Calculated properties

When a v_Ge-C_Ge pair in Ge-I (at the measured lattice, charge -1, spin 1/2, about Cs symmetry, nucleus: Ge with 4 Ge at 2.44 to 2.48 Å, 3.55 Å from the atom with the most spin, mean of 2 alike) is calculated with PBEsol on HSE06 geometries (remark: sensitive to the k-mesh; rough, as it's sensitive to the k-mesh; the isotropic part lacks core polarization), the a_iso(⁷³Ge) is -12.0 MHz and the ⁷³Ge anisotropic hf coupling A_aniso (A∥ = A_iso + 2A_aniso) is -2.17 MHz. When a Pd_Ge center in argutite (GeO₂) (charge -1, spin 1/2, about C2h symmetry, nucleus: Ge with 6 O at 1.87 to 1.92 Å, 3.42 Å from the atom with the most spin, mean of 2 alike) is calculated with DD-PBE0 on HSE06 geometries (remark: the isotropic part lacks core polarization), the a_iso(⁷³Ge) is -1.41 MHz and the ⁷³Ge anisotropic hf coupling A_aniso (A∥ = A_iso + 2A_aniso) is -0.08 MHz.